Relaxed structures from a DFT study of Si on Al's site next to interstitial N in AlN (P63mc)

They can include metastable forms, forms that only their symmetry keeps from distorting, and reference structures, such as a clean host or a free molecule. Many lattices were held, and may come from another functional. Learned potentials proposed many of the starting structures, and made any amorphous part.

A supercell with the defect (35 Al, 37 N and 1 Si atoms), relaxed in r2SCAN:
73
Lattice="-7.7678 -2.6908 -4.9789 7.7678 2.6908 -4.9789 4.6607 -8.0725 4.9789" pbc="T T T"
N -1.543 -0.909 -8.046
N 1.581 -0.849 -8.05
Al 0.043 -1.708 -7.405
N -1.525 -4.472 -5.677
N 4.624 -4.567 -5.558
N -3.111 -1.759 -5.58
N 3.021 -1.794 -5.558
N 4.668 0.862 -5.58
N 1.567 -4.504 -5.534
N -0.023 -1.766 -5.533
Al -3.082 -3.573 -5.069
Al 1.567 -6.298 -4.963
Al 4.647 -6.32 -4.962
Al -0.003 -3.588 -5.016
Al 3.114 -3.589 -4.971
Al -1.573 -0.876 -4.958
Al 4.605 -0.919 -4.963
Al 6.214 1.74 -4.958
Al 1.527 -0.883 -4.949
N 6.58 -1.572 -4.734
N -1.546 -6.316 -3.185
N -3.131 -3.57 -3.181
N -4.599 -6.267 -3.062
N 1.556 -6.269 -3.054
N 4.649 -6.302 -3.065
N 7.781 -6.267 -3.085
N 6.194 -3.657 -3.057
N -0.022 -3.599 -3.089
N 3.094 -3.591 -3.068
N -1.551 -0.905 -3.053
N 1.529 -0.9 -3.052
N 4.59 -0.881 -3.055
N 7.993 -0.767 -3.022
Al -1.606 -4.52 -2.661
Al 6.259 -1.768 -2.739
Al -3.069 -7.187 -2.48
Al -0.013 -7.165 -2.51
Al 3.098 -7.18 -2.472
Al 6.228 -7.145 -2.477
Al -4.645 -4.466 -2.478
Al 1.535 -4.468 -2.498
Al 4.642 -4.504 -2.489
Al 7.774 -4.483 -2.49
Al -3.11 -1.815 -2.507
Al -0.004 -1.818 -2.49
Al 3.088 -1.799 -2.479
Al 4.651 0.899 -2.489
Al 9.422 -1.793 -2.425
N -2.001 -4.752 -0.888
N -1.546 -9.857 -0.59
N 6.21 -7.165 -0.577
N -0.013 -7.144 -0.603
N 3.083 -7.147 -0.571
N 4.655 -4.495 -0.603
N 7.799 -4.5 -0.603
N 10.877 -4.543 -0.574
N 3.115 -1.792 -0.591
N 1.549 -4.387 -0.543
N 0.079 -1.845 -0.542
Al 6.232 -3.586 -0.096
Al 0.002 -8.945 -0.005
Al -1.597 -6.325 0.014
Al 4.657 -6.271 0.012
Al 7.778 -6.285 -0.002
Al 1.525 -6.248 0.019
Al 3.18 -3.556 0.026
Al 1.619 -0.853 0.023
Si 0.248 -3.444 0.184
N 1.563 -6.256 1.911
N 4.658 -6.29 1.906
N 7.768 -6.272 1.895
Al 3.11 -7.185 2.504
Al 6.216 -7.174 2.49

A supercell with the defect (35 Al, 37 N and 1 Si atoms), relaxed in HSE06:
73
Lattice="-7.7678 -2.6908 -4.9789 7.7678 2.6908 -4.9789 4.6607 -8.0725 4.9789" pbc="T T T"
N -1.543 -0.909 -8.046
N 1.581 -0.848 -8.05
Al 0.044 -1.708 -7.405
N -1.525 -4.471 -5.679
N 4.622 -4.569 -5.56
N -3.111 -1.76 -5.58
N 3.018 -1.795 -5.56
N 4.667 0.862 -5.58
N 1.567 -4.504 -5.533
N -0.025 -1.766 -5.532
Al -3.08 -3.574 -5.068
Al 1.567 -6.299 -4.963
Al 4.645 -6.322 -4.962
Al -0.005 -3.589 -5.016
Al 3.114 -3.59 -4.972
Al -1.574 -0.876 -4.958
Al 4.596 -0.918 -4.965
Al 6.214 1.737 -4.958
Al 1.525 -0.883 -4.949
N 6.585 -1.572 -4.741
N -1.546 -6.315 -3.182
N -3.131 -3.571 -3.178
N -4.599 -6.267 -3.062
N 1.556 -6.269 -3.054
N 4.649 -6.301 -3.065
N 7.781 -6.266 -3.085
N 6.194 -3.656 -3.06
N -0.023 -3.6 -3.087
N 3.094 -3.59 -3.068
N -1.551 -0.905 -3.053
N 1.53 -0.9 -3.052
N 4.591 -0.882 -3.059
N 7.995 -0.766 -3.023
Al -1.607 -4.521 -2.652
Al 6.262 -1.767 -2.746
Al -3.07 -7.188 -2.481
Al -0.013 -7.166 -2.51
Al 3.098 -7.18 -2.472
Al 6.228 -7.144 -2.477
Al -4.647 -4.466 -2.479
Al 1.536 -4.467 -2.498
Al 4.643 -4.503 -2.49
Al 7.774 -4.482 -2.491
Al -3.111 -1.814 -2.507
Al -0.003 -1.819 -2.49
Al 3.089 -1.799 -2.479
Al 4.652 0.898 -2.49
Al 9.422 -1.793 -2.425
N -1.994 -4.747 -0.872
N -1.546 -9.857 -0.59
N 6.21 -7.165 -0.577
N -0.013 -7.144 -0.604
N 3.082 -7.147 -0.57
N 4.656 -4.495 -0.603
N 7.798 -4.5 -0.603
N 10.877 -4.545 -0.574
N 3.117 -1.791 -0.59
N 1.55 -4.384 -0.542
N 0.082 -1.846 -0.541
Al 6.232 -3.583 -0.095
Al 0.002 -8.946 -0.005
Al -1.6 -6.333 0.013
Al 4.657 -6.271 0.011
Al 7.777 -6.284 -0.003
Al 1.523 -6.245 0.019
Al 3.181 -3.555 0.026
Al 1.619 -0.853 0.023
Si 0.25 -3.443 0.185
N 1.563 -6.256 1.911
N 4.658 -6.291 1.906
N 7.769 -6.272 1.895
Al 3.11 -7.185 2.504
Al 6.216 -7.174 2.489

A supercell with the defect (35 Al, 37 N and 1 Si atoms), relaxed in PBEsol:
73
Lattice="-7.7678 -2.6908 -4.9789 7.7678 2.6908 -4.9789 4.6607 -8.0725 4.9789" pbc="T T T"
N -1.543 -0.91 -8.046
N 1.581 -0.849 -8.049
Al 0.042 -1.706 -7.403
N -1.524 -4.471 -5.684
N 4.622 -4.569 -5.558
N -3.112 -1.757 -5.581
N 3.017 -1.794 -5.559
N 4.666 0.86 -5.58
N 1.568 -4.505 -5.529
N -0.027 -1.765 -5.529
Al -3.081 -3.573 -5.074
Al 1.569 -6.3 -4.961
Al 4.645 -6.324 -4.962
Al -0.003 -3.588 -5.016
Al 3.116 -3.588 -4.972
Al -1.576 -0.874 -4.956
Al 4.595 -0.917 -4.961
Al 6.215 1.734 -4.96
Al 1.523 -0.881 -4.948
N 6.58 -1.575 -4.739
N -1.546 -6.316 -3.189
N -3.133 -3.57 -3.184
N -4.599 -6.266 -3.06
N 1.556 -6.27 -3.052
N 4.648 -6.303 -3.064
N 7.782 -6.266 -3.085
N 6.194 -3.656 -3.054
N -0.021 -3.599 -3.088
N 3.095 -3.59 -3.069
N -1.552 -0.904 -3.051
N 1.529 -0.899 -3.051
N 4.591 -0.882 -3.053
N 7.992 -0.768 -3.018
Al -1.606 -4.519 -2.662
Al 6.263 -1.766 -2.737
Al -3.067 -7.186 -2.48
Al -0.014 -7.164 -2.511
Al 3.098 -7.183 -2.471
Al 6.228 -7.143 -2.477
Al -4.646 -4.465 -2.479
Al 1.537 -4.468 -2.499
Al 4.64 -4.506 -2.49
Al 7.777 -4.482 -2.491
Al -3.111 -1.816 -2.507
Al -0.005 -1.817 -2.49
Al 3.086 -1.8 -2.479
Al 4.652 0.9 -2.49
Al 9.424 -1.795 -2.422
N -2 -4.75 -0.882
N -1.545 -9.855 -0.591
N 6.21 -7.164 -0.576
N -0.013 -7.142 -0.604
N 3.082 -7.146 -0.569
N 4.657 -4.496 -0.604
N 7.801 -4.5 -0.603
N 10.876 -4.547 -0.574
N 3.115 -1.793 -0.59
N 1.554 -4.387 -0.547
N 0.081 -1.842 -0.545
Al 6.233 -3.584 -0.102
Al 0.002 -8.943 -0.005
Al -1.599 -6.333 0.018
Al 4.657 -6.271 0.012
Al 7.778 -6.284 -0.004
Al 1.523 -6.243 0.017
Al 3.182 -3.556 0.027
Al 1.62 -0.851 0.022
Si 0.254 -3.442 0.183
N 1.564 -6.255 1.91
N 4.658 -6.289 1.907
N 7.768 -6.271 1.895
Al 3.109 -7.184 2.504
Al 6.216 -7.173 2.489

A supercell with the defect (35 Al, 37 N and 1 Si atoms), relaxed in RPBE:
73
Lattice="-7.7678 -2.6908 -4.9789 7.7678 2.6908 -4.9789 4.6607 -8.0725 4.9789" pbc="T T T"
N -1.543 -0.91 -8.046
N 1.582 -0.848 -8.049
Al 0.042 -1.705 -7.403
N -1.524 -4.471 -5.683
N 4.623 -4.571 -5.556
N -3.112 -1.756 -5.581
N 3.015 -1.794 -5.557
N 4.666 0.86 -5.58
N 1.568 -4.505 -5.529
N -0.027 -1.765 -5.528
Al -3.081 -3.572 -5.076
Al 1.569 -6.3 -4.96
Al 4.645 -6.325 -4.961
Al -0.002 -3.587 -5.016
Al 3.116 -3.588 -4.972
Al -1.576 -0.874 -4.955
Al 4.597 -0.918 -4.961
Al 6.214 1.734 -4.96
Al 1.523 -0.88 -4.947
N 6.58 -1.575 -4.739
N -1.545 -6.317 -3.191
N -3.133 -3.569 -3.186
N -4.597 -6.266 -3.059
N 1.557 -6.27 -3.051
N 4.648 -6.304 -3.064
N 7.782 -6.266 -3.085
N 6.195 -3.656 -3.051
N -0.021 -3.599 -3.088
N 3.095 -3.59 -3.069
N -1.552 -0.904 -3.05
N 4.591 -0.882 -3.051
N 1.529 -0.899 -3.05
N 7.992 -0.768 -3.015
Al -1.605 -4.519 -2.669
Al 6.262 -1.767 -2.734
Al -3.065 -7.186 -2.479
Al -0.014 -7.165 -2.511
Al 3.098 -7.183 -2.471
Al 6.228 -7.143 -2.476
Al -4.645 -4.464 -2.478
Al 1.537 -4.468 -2.5
Al 4.64 -4.506 -2.491
Al 7.777 -4.482 -2.491
Al -3.111 -1.816 -2.507
Al -0.005 -1.817 -2.491
Al 3.086 -1.8 -2.479
Al 4.651 0.9 -2.49
Al 9.425 -1.795 -2.422
N -2.007 -4.754 -0.893
N -1.545 -9.855 -0.59
N 6.21 -7.163 -0.576
N -0.013 -7.142 -0.604
N 3.082 -7.146 -0.569
N 4.656 -4.496 -0.604
N 7.802 -4.501 -0.603
N 10.877 -4.548 -0.573
N 3.115 -1.793 -0.59
N 1.554 -4.388 -0.548
N 0.08 -1.841 -0.545
Al 6.233 -3.585 -0.104
Al 0.001 -8.943 -0.005
Al -1.598 -6.331 0.018
Al 4.656 -6.271 0.013
Al 7.778 -6.285 -0.003
Al 1.523 -6.244 0.017
Al 3.182 -3.556 0.028
Al 1.62 -0.851 0.023
Si 0.254 -3.442 0.183
N 1.564 -6.255 1.91
N 4.658 -6.289 1.908
N 7.768 -6.271 1.895
Al 3.109 -7.184 2.505
Al 6.216 -7.172 2.489
